First-principles data

crystal; system; functional; remark; result
reaction Mo(N(CH3)2)2* → Mo(CH3NCH2)(N(CH3)2)* + H* on Mo(321); -; rev-vdW-DF2; -; "breaking C-H bond distance at the TS 1.53 Å; transition-state imaginary-mode wavenumber with immobile slab atoms, sign dropped 1000 cm⁻¹; Bader charge on the adsorbate in the transition state (net) -0.68 e; ZPE correction to the forward barrier -0.12 eV"
the reaction CH3C(CH)(CH3)NH2* → CH3C(C)(CH3)NH2* + H* on Ni(111); -; rev-vdW-DF2; -; "breaking C-H bond distance at the TS 1.72 Å; transition-state imaginary-mode wavenumber with immobile slab atoms, sign dropped 672 cm⁻¹; Bader charge on the adsorbate in the transition state (net) -0.31 e; ZPE correction to the forward barrier -0.11 eV"
the reaction HCO* → CO* + H* on Mo/Si-terminated tetragonal MoSi2(110); -; rev-vdW-DF2; -; "breaking C-H bond distance at the TS 1.16 Å; transition-state imaginary-mode wavenumber with immobile slab atoms, sign dropped 349 cm⁻¹; Bader charge on the adsorbate in the transition state (net) -0.63 e; ZPE correction to the forward barrier -0.10 eV"
the reaction CH3CHC(O)CHCHCHC* → CH2CHC(O)CHCHCHC* + H* on Rh(111); -; rev-vdW-DF2; -; "breaking C-H bond distance at the TS 1.29 Å; transition-state imaginary-mode wavenumber with immobile slab atoms, sign dropped 149 cm⁻¹; Bader charge on the adsorbate in the transition state (net) -0.76 e; ZPE correction to the forward barrier -0.13 eV"
elementary step CH3CNHCH3* + * → CH3CNHCH2* + H* on Ru(0001); -; rev-vdW-DF2; -; "breaking C-H bond distance at the TS 1.49 Å; transition-state imaginary-mode wavenumber with immobile slab atoms, sign dropped 973 cm⁻¹; Bader charge on the adsorbate in the transition state (net) -0.41 e; ZPE correction to the forward barrier -0.17 eV"
decomposition of chemisorbed or physisorbed CH3CHO to surface-bound CH3CO and H on Al/Co-terminated CoAl(110); -; rev-vdW-DF2; -; "breaking C-H bond distance at the TS 1.47 Å; transition-state imaginary-mode wavenumber with immobile slab atoms, sign dropped 507 cm⁻¹; Bader charge on the adsorbate in the transition state (net) -1.02 e"
the reaction CH3C(CH2)O* → CH3C(CH)O* + H* on Cu(111); -; rev-vdW-DF2; -; "breaking C-H bond distance at the TS 1.77 Å; transition-state imaginary-mode wavenumber with immobile slab atoms, sign dropped 993 cm⁻¹; Bader charge on the adsorbate in the transition state (net) -0.78 e; ZPE correction to the forward barrier -0.17 eV"
reaction Ir(chd)* + O* → Ir(cyclo[CH2CHCHCHCHCH])* + OH* on Ir(211); chd: 1,3-cyclohexadiene; rev-vdW-DF2; -; "breaking C-H bond distance at the TS 1.36 Å; H-O bond length in the transition state (forming bond) 1.25 Å; transition-state imaginary-mode wavenumber with immobile slab atoms, sign dropped 1417 cm⁻¹; Bader charge on the adsorbate in the transition state (net) -0.35 e; ZPE correction to the forward barrier -0.10 eV"
surface reaction CH2CCHCCH* → CHCCHCCH* + H* on the Si-terminated PtSi(011) surface (axes b < a < c); -; rev-vdW-DF2; -; "breaking C-H bond distance at the TS 1.60 Å; transition-state imaginary-mode wavenumber with immobile slab atoms, sign dropped 871 cm⁻¹; Bader charge on the adsorbate in the transition state (net) -1.71 e; ZPE correction to the forward barrier -0.19 eV"
elementary step CHNH* + * → CNH* + H* on Co(0001); -; rev-vdW-DF2; -; "breaking C-H bond distance at the TS 1.51 Å; transition-state imaginary-mode wavenumber with immobile slab atoms, sign dropped 700 cm⁻¹; Bader charge on the adsorbate in the transition state (net) -0.58 e; ZPE correction to the forward barrier -0.16 eV"
CH2C_ads → CHC_ads + H_ads on silicon-terminated Mo5Si3(110); -; rev-vdW-DF2; the barrier may be too low, as DFT didn't follow the whole path; "breaking C-H bond distance at the TS 1.79 Å; transition-state imaginary-mode wavenumber with immobile slab atoms, sign dropped 532 cm⁻¹; Bader charge on the adsorbate in the transition state (net) -1.47 e; ZPE correction to the forward barrier -0.17 eV"
the reaction Ta(C2H5)Br4* → Ta(C2H4)Br4* + H* on Al-terminated Al3Ta(110); -; rev-vdW-DF2; the barrier may be too low, as DFT didn't follow the whole path; "breaking C-H bond distance at the TS 1.57 Å; transition-state imaginary-mode wavenumber with immobile slab atoms, sign dropped 796 cm⁻¹; Bader charge on the adsorbate in the transition state (net) -2.00 e; ZPE correction to the forward barrier -0.11 eV"
surface decomposition of C2H2* to CHC* + H* on the Al termination of θ-CuAl2(001); -; rev-vdW-DF2; -; "breaking C-H bond distance at the TS 1.89 Å; transition-state imaginary-mode wavenumber with immobile slab atoms, sign dropped 581 cm⁻¹; Bader charge on the adsorbate in the transition state (net) -2.27 e; ZPE correction to the forward barrier -0.20 eV"
reaction Ir(acac)2* → Ir(CH3C(O)CHC(CH2)O)(acac)* + H* on Si-terminated IrSi(011) (axes b < a < c); acac: acetylacetonate; rev-vdW-DF2; -; "breaking C-H bond distance at the TS 1.44 Å; transition-state imaginary-mode wavenumber with immobile slab atoms, sign dropped 707 cm⁻¹; Bader charge on the adsorbate in the transition state (net) -2.03 e; ZPE correction to the forward barrier -0.16 eV"
the reaction CH3CH2CH2C* → CH3CH2CHC* + H* on Pt(111); -; rev-vdW-DF2; -; "breaking C-H bond distance at the TS 1.62 Å; transition-state imaginary-mode wavenumber with immobile slab atoms, sign dropped 698 cm⁻¹; Bader charge on the adsorbate in the transition state (net) 0.04 e; ZPE correction to the forward barrier -0.14 eV"
CH3CC_ads → CH2CC_ads + H_ads on silicon-terminated NiSi2(111); -; rev-vdW-DF2; -; "breaking C-H bond distance at the TS 1.56 Å; transition-state imaginary-mode wavenumber with immobile slab atoms, sign dropped 1212 cm⁻¹; Bader charge on the adsorbate in the transition state (net) -2.07 e; ZPE correction to the forward barrier -0.17 eV"